DFT results

According to r2SCAN with independent particles and HSE06's gap, where absorption reaches 1 per μm, gallium aluminum antimonide (GaAlSb$_{2}$) (R3m) has an absorption onset (α = 1 μm⁻¹) of 1.07 eV. According to r2SCAN with independent particles and G0W0's gap, where absorption reaches 1 per μm, niobium oxide (Nb$_{2}$O$_{5}$) (I4$_{1}$/amd) (gap: G0W0, wavelength: 589, thickness: 500) (remark: by direct transitions alone, 0.93 eV above the indirect gap) has an absorption onset (α = 1 μm⁻¹) of 3.98 eV. At the r2SCAN with independent particles and HSE06's gap, where absorption reaches 1 per μm level, TiNbSbO$_{6}$ (P2$_{1}$/c) (remark: by direct transitions alone, 0.22 eV above the indirect gap) shows an absorption onset (α = 1 μm⁻¹) of 3.34 eV. At the r2SCAN with independent particles and G0W0's gap, where absorption reaches 1 per μm level, Ba2CaSeO6 (Fm-3m) (remark: 0.68 eV above the gap) shows an absorption onset (α = 1 μm⁻¹) of 5.61 eV. According to r2SCAN+rVV10 with independent particles and HSE06's gap, where absorption reaches 1 per μm, potassium sodium beryllium fluoride (KNaBe$_{2}$F$_{6}$) (P1) (gap: HSE06, wavelength: 589, thickness: 500) has an absorption onset (α = 1 μm⁻¹) of 9.48 eV. According to an independent-particle absorption spectrum (r2SCAN+rVV10, shifted to HSE06's gap), Ag2HgI4 (I-4) has an absorption onset (α = 1 μm⁻¹) of 2.24 eV, an ε$_{∞}$ (IPA) of 5.18, a variation of the optical absorption onset with polarisation of 0.06 eV and a computed offset of the absorption edge above E$_{g}$ of 0.03 eV. According to r2SCAN+rVV10 with independent particles and HSE06's gap, where absorption reaches 1 per μm, lithium beryllium oxide (Li$_{2}$BeO$_{2}$) (P$\bar{3}$m1) (gap: HSE06, wavelength: 589, thickness: 500) has an absorption onset (α = 1 μm⁻¹) of 7.18 eV. At the r2SCAN+rVV10 with independent particles and HSE06's gap, where absorption reaches 1 per μm level, sodium copper sulfide (NaCuS) (Cmcm) (remark: by direct transitions alone, 0.73 eV above the indirect gap) shows an absorption onset (α = 1 μm⁻¹) of 3.40 eV. At the an independent-particle absorption spectrum (r2SCAN+D4, shifted to HSE06's gap) level, paraelectric SbSI (remark: by direct transitions alone, 0.16 eV above the indirect gap) shows an absorption onset (α = 1 μm⁻¹) of 2.46 eV. At the r2SCAN with independent particles and r2SCAN's gap, where absorption reaches 1 per μm level, AuSiSb (R3m) (remark: by direct transitions alone, 1.19 eV above the indirect gap) shows an absorption onset (α = 1 μm⁻¹) of 1.97 eV. According to r2SCAN with independent particles and HSE06's gap, where absorption reaches 1 per μm, Cd$_{2}$(AsO$_{4}$)F (C2/c) (remark: by direct transitions alone, 0.76 eV above the indirect gap) has an absorption onset (α = 1 μm⁻¹) of 4.45 eV. According to an independent-particle absorption spectrum (r2SCAN, shifted to HSE06's gap), ThHfO4 (C2/c) (remark: by direct transitions alone, 0.13 eV above the indirect gap) has an absorption onset (α = 1 μm⁻¹) of 6.59 eV. According to r2SCAN with independent particles and r2SCAN's gap, where absorption reaches 1 per μm, RaHgTeS (Cmc2$_{1}$) (gap: own, wavelength: 589, thickness: 500) has an absorption onset (α = 1 μm⁻¹) of 1.25 eV. At the r2SCAN with independent particles and G0W0's gap, where absorption reaches 1 per μm level, baddeleyite-type TiO$_{2}$ (P2$_{1}$/c) (gap: G0W0, wavelength: 315, thickness: 500) (remark: by direct transitions alone, 0.04 eV above the indirect gap) shows an absorption onset (α = 1 μm⁻¹) of 3.86 eV. At the r2SCAN+rVV10 with independent particles and HSE06's gap, where absorption reaches 1 per μm level, cesium vanadium sulfide (Cs$_{3}$VS$_{4}$) (Pnma) shows an absorption onset (α = 1 μm⁻¹) of 2.96 eV. At the r2SCAN with independent particles and HSE06's gap, where absorption reaches 1 per μm level, LuGaSeS (R3m) (remark: by direct transitions alone, 1.37 eV above the indirect gap) shows an absorption onset (α = 1 μm⁻¹) of 2.96 eV.